Simulation summary

- uncovered cubic TaN(100) in a distorted form, reaction MoCl5 → MoCl4* + Cl* at a full inhibitor layer of butylphosphonic acid (bound by BuPO3H2 → PC4H10O3* + ½ H2; 5.2 per nm²), less one molecule per cell,, 1.54 nm² surface unit cell, gas-phase pressure of 10 Pa: transition-state theory on r²SCAN+rVV10 (remark: not checked against measurements; each molecule is taken to wait as the bound ion; from a constrained structure, not a true saddle; the adsorbed precursor is ionized, so this holds only at about one per cell; the ideal slab's distortion is peculiar to this cell; the reference layer relaxed to a lower form; the top may be a constrained point on the way into the layer; with estimated vibrations) E$_a$(from adsorbed state, 400 °C) in the Arrhenius rate law 0.67 eV, log10 of the pre-exponential factor for the reaction from the adsorbed state in s⁻¹ at 400 °C 10.4, log10 of the rate constant from the adsorbed state in s⁻¹ at 400 °C 5.4, log10 of the forward rate per site in s⁻¹ at 400 °C, ignoring the reverse reaction 4.1